{"compound": "Ga3B2N5", "space_group": "I-4m2", "method": "GGA-PBEsol", "remark": "doubtful", "CBM effective mass [m₀]": 0.37}
{"compound": "BiSeI", "space_group": "#62", "method": "r²SCAN", "CBM effective mass [m₀]": 0.28}
{"compound": "Cs2ClBr", "space_group": "Fm-3m", "method": "WC", "CBM effective mass [m₀]": 0.32}
{"compound": "GeSc₂Se₂Te₂", "space_group": "#119", "system": "ε_biax = -2.4% in the (001) plane", "method": "TASK", "CBM effective mass [m₀]": 0.46}
{"compound": "ε-V₄Ag₂O₁₁", "system": "+1.5% uniaxial deformation along [001]", "method": "GGA-PBE", "remark": "doubtful", "CBM effective mass [m₀]": 1.45}
{"compound": "VNbO₅", "space_group": "#8", "system": "[010]–[100] shear strain: +4.5%", "method": "r²SCAN", "CBM effective mass [m₀]": 1.50}
{"compound": "WCaBa₂O₆", "space_group": "#87", "method": "WC", "CBM effective mass [m₀]": 0.83}
{"compound": "trigonal Sc₃LaB₄O₁₂", "system": "-3% uniaxial deformation along [1-100]", "method": "GGA-PBEsol", "CBM effective mass [m₀]": 5.29}
{"compound": "Al₂Ga₃InP₂As₄", "space_group": "#1", "system": "+2% uniaxial deformation along [100]", "method": "GGA-PBEsol", "CBM effective mass [m₀]": 0.07}
{"compound": "Ga2AlN3", "space_group": "Cm", "system": "-0.75% biaxial strain in the (001) plane", "method": "GGA-PBEsol", "CBM effective mass [m₀]": 0.22}
{"compound": "ordered PbZr₀.₅Hf₀.₅O₃", "space_group": "#25", "system": "ε_biax = +1% in the (001) plane", "method": "rSCAN", "CBM effective mass [m₀]": 0.33}
{"compound": "ordered K₀.₅Na₀.₅ZnF₃", "space_group": "#225", "system": "-1.5% uniaxial deformation along [001]", "method": "LAK", "CBM effective mass [m₀]": 0.47}
{"compound": "ordered Cd₀.₈Mg₀.₂Se₀.₄Te₀.₆", "space_group": "#44", "method": "GGA-PBEsol", "CBM effective mass [m₀]": 0.08}
{"compound": "ordered Ca₀.₅Sr₀.₅SnO₃", "space_group": "#123", "method": "GGA-PBE", "CBM effective mass [m₀]": 0.19}
{"compound": "SrCsBr₃", "space_group": "#1", "method": "GGA-PBE", "CBM effective mass [m₀]": 0.37}
{"compound": "ordered Sc₀.₂₅Al₀.₇₅N", "space_group": "#156", "system": "external pressure of 8 GPa", "method": "GGA-PBEsol", "CBM effective mass [m₀]": 0.88}
{"compound": "ordered W₀.₅Mo₀.₅Te₂", "space_group": "#59", "system": "-0.75% uniaxial deformation along [001]", "method": "rVV10", "remark": "doubtful", "CBM effective mass [m₀]": 0.52}
{"compound": "CdZnGa4O8", "space_group": "F-43m", "method": "DFT-LDA", "CBM effective mass [m₀]": 0.22}
{"compound": "ordered Sc₀.₂₅In₀.₂₅Al₀.₅N", "space_group": "#10", "method": "revPBE", "remark": "doubtful", "CBM effective mass [m₀]": 0.56}
{"compound": "ZnLiPO₄", "space_group": "#82", "system": "+2% uniaxial deformation along [001]", "method": "GGA-PBEsol", "CBM effective mass [m₀]": 0.53}
{"compound": "GaN", "system": "nanosheet", "method": "GGA-PBEsol", "CBM effective mass [m₀]": 0.24}
{"compound": "ordered Mg₀.₂₅Zn₀.₇₅S₀.₂₅Se₀.₇₅", "space_group": "#6", "system": "ε_biax = -1% in the (001) plane", "method": "r²SCAN", "CBM effective mass [m₀]": 0.16}
{"compound": "Sc2Ge2Te5", "space_group": "P-3m1", "system": "at 6 GPa", "method": "GLLB-SC", "CBM effective mass [m₀]": 0.42}
{"compound": "ordered Mo₀.₂₅W₀.₇₅O₂", "system": "nanosheet", "method": "LAK", "CBM effective mass [m₀]": 0.42}